First-principles data

formula, symmetry, case, theory, remark, result
α-quartz SiO₂, P3₂21, "native oxygen interstitial adjacent to a native oxygen interstitial, energetically preferred configuration in each charge state", HSE06, the supercell may bias an open shell's anisotropy; depends on the cell's size; not checked against measurements, "lowest principal value of the force dipole tensor at defect charge q = 0 (positive when it dilates the crystal) 2.0 eV; median of the three elastic dipole tensor eigenvalues for the defect with charge 0 (positive when the crystal tends to expand) 8.5 eV; P_1 in the 0 charge state (elastic dipole principal values ordered P_1 ≥ P_2 ≥ P_3, positive for dilatation of the crystal) 14.3 eV"
fluorite CaF₂, -, "phosphorus interstitial, lowest-energy state along the hop path", r2SCAN, a rival form or path lies close; not checked against measurements, "algebraically smallest eigenvalue of P_ij, the elastic dipole tensor, in the -1 charge state with E_F at the valence-band edge (positive if the crystal expands) 16.5 eV; elastic dipole tensor, middle principal component, q = -1, E_F at VBM, positive if the defect expands the lattice 19.4 eV; maximum eigenvalue of the elastic dipole tensor P_ij for q = -1 and E_F = E_VBM (positive = expansive) 24.2 eV"
hexagonal GaN, -, "missing gallium atom adjacent to the hydrogen interstitial, energetically preferred configuration in each charge state", DD-r2SCAN, not checked against measurements, "algebraically smallest eigenvalue of P_ij, the elastic dipole tensor, in the -1 charge state with E_F at the valence-band edge (positive if the crystal expands) 0.9 eV; elastic dipole tensor, middle principal component, q = -1, E_F at VBM, positive if the defect expands the lattice 1.9 eV; maximum eigenvalue of the elastic dipole tensor P_ij for q = -1 and E_F = E_VBM (positive = expansive) 5.7 eV"
cubic Y2O3, Ia-3, "interstitial O next to interstitial O, in its lowest form at each charge", HSE06, the supercell may bias an open shell's anisotropy; not checked against measurements, "algebraically smallest eigenvalue of P_ij, the elastic dipole tensor, in the +1 charge state with E_F at the valence-band edge (positive if the crystal expands) 7.7 eV; elastic dipole tensor, middle principal component, q = +1, E_F at VBM, positive if the defect expands the lattice 18.2 eV; maximum eigenvalue of the elastic dipole tensor P_ij for q = +1 and E_F = E_VBM (positive = expansive) 22.9 eV"
monoclinic ZrO₂, -, "tellurium replacing oxygen, energetically preferred configuration in each charge state", HSE06, not checked against measurements, "lowest principal value of the force dipole tensor at defect charge q = 0 (positive when it dilates the crystal) 5.4 eV; median of the three elastic dipole tensor eigenvalues for the defect with charge 0 (positive when the crystal tends to expand) 18.0 eV; P_1 in the 0 charge state (elastic dipole principal values ordered P_1 ≥ P_2 ≥ P_3, positive for dilatation of the crystal) 40.0 eV"
β-Si₃N₄, -, "phosphorus replacing silicon adjacent to the hydrogen interstitial, energetically preferred configuration in each charge state", DD-r2SCAN, not checked against measurements, "algebraically smallest eigenvalue of P_ij, the elastic dipole tensor, in the -2 charge state with E_F at the valence-band edge (positive if the crystal expands) 5.3 eV; elastic dipole tensor, middle principal component, q = -2, E_F at VBM, positive if the defect expands the lattice 11.7 eV; maximum eigenvalue of the elastic dipole tensor P_ij for q = -2 and E_F = E_VBM (positive = expansive) 16.8 eV"
HfZrO4, Pc, "Al on Hf's site next to C on O's site, an ordered alloy, in its lowest form at each charge", HSE06, not checked against measurements, "algebraically smallest eigenvalue of P_ij, the elastic dipole tensor, in the +3 charge state with E_F at the valence-band edge (positive if the crystal expands) 2.0 eV; elastic dipole tensor, middle principal component, q = +3, E_F at VBM, positive if the defect expands the lattice 6.9 eV; maximum eigenvalue of the elastic dipole tensor P_ij for q = +3 and E_F = E_VBM (positive = expansive) 10.3 eV"
4H-SiC, -, "tungsten replacing silicon, energetically preferred configuration in each charge state", r2SCAN, not checked against measurements, "algebraically smallest eigenvalue of P_ij, the elastic dipole tensor, in the +1 charge state with E_F at the valence-band edge (positive if the crystal expands) 3.0 eV; elastic dipole tensor, middle principal component, q = +1, E_F at VBM, positive if the defect expands the lattice 11.1 eV; maximum eigenvalue of the elastic dipole tensor P_ij for q = +1 and E_F = E_VBM (positive = expansive) 14.0 eV"
InGaZnO₄, P2/m, "germanium interstitial, cation-ordered cell, lowest-energy image of the migration path", PBEsol, a rival form or path lies close; not checked against measurements, "algebraically smallest eigenvalue of P_ij, the elastic dipole tensor, in the +2 charge state with E_F at the valence-band edge (positive if the crystal expands) 18.6 eV; elastic dipole tensor, middle principal component, q = +2, E_F at VBM, positive if the defect expands the lattice 21.1 eV; maximum eigenvalue of the elastic dipole tensor P_ij for q = +2 and E_F = E_VBM (positive = expansive) 43.1 eV"
theta-CuAl₂, I4/mcm, rhenium replacing copper, RPBE, not checked against measurements, lowest principal elastic dipole moment (positive sign: defect expands the lattice) 2.5 eV; intermediate eigenvalue of the elastic dipole tensor (positive for lattice expansion) 4.1 eV; maximum eigenvalue of the elastic dipole tensor P_ij (positive = expansive) 4.1 eV
zinc-blende GaAs, F4̄3m, "carbon replacing arsenic adjacent to the hydrogen interstitial, energetically preferred configuration in each charge state", r2SCAN, -, "lowest principal value of the force dipole tensor at defect charge q = 0 (positive when it dilates the crystal) -7.7 eV; median of the three elastic dipole tensor eigenvalues for the defect with charge 0 (positive when the crystal tends to expand) -7.7 eV; P_1 in the 0 charge state (elastic dipole principal values ordered P_1 ≥ P_2 ≥ P_3, positive for dilatation of the crystal) -0.2 eV"
bixbyite In₂O₃, Ia3̄, "gold replacing indium, energetically preferred configuration in each charge state", DD-r2SCAN, not checked against measurements, "lowest principal value of the force dipole tensor at defect charge q = 0 (positive when it dilates the crystal) -3.0 eV; median of the three elastic dipole tensor eigenvalues for the defect with charge 0 (positive when the crystal tends to expand) 4.4 eV; P_1 in the 0 charge state (elastic dipole principal values ordered P_1 ≥ P_2 ≥ P_3, positive for dilatation of the crystal) 7.2 eV"
monoclinic Ga₂O₃, -, "zinc replacing gallium adjacent to a missing gallium atom, lowest-energy state along the hop path", r2SCAN, the pair may not be bound; a rival form or path lies close; not checked against measurements, "algebraically smallest eigenvalue of P_ij, the elastic dipole tensor, in the -4 charge state with E_F at the valence-band edge (positive if the crystal expands) 1.8 eV; elastic dipole tensor, middle principal component, q = -4, E_F at VBM, positive if the defect expands the lattice 11.2 eV; maximum eigenvalue of the elastic dipole tensor P_ij for q = -4 and E_F = E_VBM (positive = expansive) 15.2 eV"
Si₂N₂O, Cmc2₁, "phosphorus interstitial, lowest-energy state along the hop path", HSE06, not checked against measurements, "algebraically smallest eigenvalue of P_ij, the elastic dipole tensor, in the -1 charge state with E_F at the valence-band edge (positive if the crystal expands) 3.7 eV; elastic dipole tensor, middle principal component, q = -1, E_F at VBM, positive if the defect expands the lattice 9.2 eV; maximum eigenvalue of the elastic dipole tensor P_ij for q = -1 and E_F = E_VBM (positive = expansive) 20.7 eV"
rutile SnO2, P42/mnm, "Ru on Sn's site, in its lowest form at each charge", DD-r2SCAN, the supercell may bias an open shell's anisotropy; not checked against measurements, "algebraically smallest eigenvalue of P_ij, the elastic dipole tensor, in the +1 charge state with E_F at the valence-band edge (positive if the crystal expands) -9.7 eV; elastic dipole tensor, middle principal component, q = +1, E_F at VBM, positive if the defect expands the lattice -8.1 eV; maximum eigenvalue of the elastic dipole tensor P_ij for q = +1 and E_F = E_VBM (positive = expansive) -4.3 eV"
Si-I, -, "carbon interstitial adjacent to the hydrogen interstitial, energetically preferred configuration in each charge state", HSE06, -, "lowest principal value of the force dipole tensor at defect charge q = 0 (positive when it dilates the crystal) -4.1 eV; median of the three elastic dipole tensor eigenvalues for the defect with charge 0 (positive when the crystal tends to expand) 5.5 eV; P_1 in the 0 charge state (elastic dipole principal values ordered P_1 ≥ P_2 ≥ P_3, positive for dilatation of the crystal) 15.2 eV"
L12 Al₃Sc, -, zinc replacing aluminum, PBEsol, not checked against measurements, lowest principal elastic dipole moment (positive sign: defect expands the lattice) -1.3 eV; intermediate eigenvalue of the elastic dipole tensor (positive for lattice expansion) -0.7 eV; maximum eigenvalue of the elastic dipole tensor P_ij (positive = expansive) -0.7 eV
monoclinic HfO₂, -, "silicon replacing hafnium adjacent to the hydrogen interstitial, energetically preferred configuration in each charge state", HSE06, not checked against measurements, "algebraically smallest eigenvalue of P_ij, the elastic dipole tensor, in the -1 charge state with E_F at the valence-band edge (positive if the crystal expands) 6.1 eV; elastic dipole tensor, middle principal component, q = -1, E_F at VBM, positive if the defect expands the lattice 9.9 eV; maximum eigenvalue of the elastic dipole tensor P_ij for q = -1 and E_F = E_VBM (positive = expansive) 14.6 eV"
θ-Al2O3, C2/m, "Si on Al's site, in its lowest form at each charge", DD-r2SCAN, not checked against measurements, "algebraically smallest eigenvalue of P_ij, the elastic dipole tensor, in the +1 charge state with E_F at the valence-band edge (positive if the crystal expands) -5.0 eV; elastic dipole tensor, middle principal component, q = +1, E_F at VBM, positive if the defect expands the lattice -2.4 eV; maximum eigenvalue of the elastic dipole tensor P_ij for q = +1 and E_F = E_VBM (positive = expansive) -0.4 eV"
C, Fd-3m, "Co on C's site, in its lowest form at each charge", r2SCAN, -, "algebraically smallest eigenvalue of P_ij, the elastic dipole tensor, in the -1 charge state with E_F at the valence-band edge (positive if the crystal expands) 15.9 eV; elastic dipole tensor, middle principal component, q = -1, E_F at VBM, positive if the defect expands the lattice 28.8 eV; maximum eigenvalue of the elastic dipole tensor P_ij for q = -1 and E_F = E_VBM (positive = expansive) 28.8 eV"
cubic BN, -, "oxygen replacing nitrogen adjacent to oxygen replacing nitrogen, energetically preferred configuration in each charge state", HSE06, the pair may not be bound; not checked against measurements, "algebraically smallest eigenvalue of P_ij, the elastic dipole tensor, in the +2 charge state with E_F at the valence-band edge (positive if the crystal expands) 2.9 eV; elastic dipole tensor, middle principal component, q = +2, E_F at VBM, positive if the defect expands the lattice 3.3 eV; maximum eigenvalue of the elastic dipole tensor P_ij for q = +2 and E_F = E_VBM (positive = expansive) 3.9 eV"
zinc-blende GaP, F4̄3m, "missing phosphorus atom adjacent to the hydrogen interstitial, energetically preferred configuration in each charge state", HSE06, not checked against measurements, "lowest principal value of the force dipole tensor at defect charge q = 0 (positive when it dilates the crystal) -12.8 eV; median of the three elastic dipole tensor eigenvalues for the defect with charge 0 (positive when the crystal tends to expand) -9.6 eV; P_1 in the 0 charge state (elastic dipole principal values ordered P_1 ≥ P_2 ≥ P_3, positive for dilatation of the crystal) 2.3 eV"
rutile GeO2, P42/mnm, "W on Ge's site, in its lowest form at each charge", HSE06, the supercell may bias an open shell's anisotropy; not checked against measurements, "lowest principal value of the force dipole tensor at defect charge q = 0 (positive when it dilates the crystal) 8.2 eV; median of the three elastic dipole tensor eigenvalues for the defect with charge 0 (positive when the crystal tends to expand) 10.8 eV; P_1 in the 0 charge state (elastic dipole principal values ordered P_1 ≥ P_2 ≥ P_3, positive for dilatation of the crystal) 18.2 eV"
anatase (TiO₂), -, "indium interstitial, lowest-energy state along the hop path", HSE06, not checked against measurements, "algebraically smallest eigenvalue of P_ij, the elastic dipole tensor, in the +3 charge state with E_F at the valence-band edge (positive if the crystal expands) 27.3 eV; elastic dipole tensor, middle principal component, q = +3, E_F at VBM, positive if the defect expands the lattice 36.9 eV; maximum eigenvalue of the elastic dipole tensor P_ij for q = +3 and E_F = E_VBM (positive = expansive) 38.0 eV"